crystal, case, functional, remark, "log10 of the net rate per site in s⁻¹, ignoring competing reactions (150 °C)", "log10 of the net rate per site in s⁻¹, ignoring competing reactions (250 °C)", "log10 of the net rate per site in s⁻¹, ignoring competing reactions (350 °C)"
amorphous SiO2 with 4.1 OH/nm², "reaction [C2H3O2]* + Hf(NO3)4 → NO3* + [C2H3O2]Hf(NO3)3 at a full inhibitor layer of acetic acid (bound by AcOH + OH* → C2H3O2* + H2O; 3.4 per nm²), less one molecule per cell,, 1.45 nm² cell, gas at 10 Pa", transition-state theory on ωB97M-V//r2SCAN+rVV10, not checked against measurements; one patch of a glass that a learned potential made; the slab has a lower form; with estimated vibrations, -11.2, -8.2, -7.3